Calculated properties

[DFT-r2SCAN] bcc Mo Σ9 (221)[1-10] symmetrical tilt grain boundary containing Cu, substituted for Mo, areal solute concentration 3.36 atoms/nm²: smallest distance between an copper atom and any molybdenum atom = 2.40 Å, q_Bader(Cu solute) = -0.63 e, solute-induced expansion normal to the boundary (relative to the clean boundary) = -0.16 Å